Compound & Case & Functional & Remark & Result \\
\hline
one copper atom on free-standing monolayer 1H-MoSe$_{2}$ with a vacancy of one molybdenum and all its six selenium neighbours & - & r²SCAN+rVV10 & not checked against measurements; the empty opening is metastable; the atom falls into the opening, which then holds it; leaving the opening costs more & out-of-plane migration barrier through the layer from the landing site 0.00 eV \\
gaseous SeI3 & name: selenium triiodide & ωB97M-V//ωB97X-D3(BJ) & - & I 5p character of the orbital vacated on vertical ionization 66 %; Se 4p character of the orbital vacated on vertical ionization 27 %; Se 4s character of the orbital vacated on vertical ionization 5 %; RMS radius of the orbital vacated by vertical ionization 2.6 angstrom \\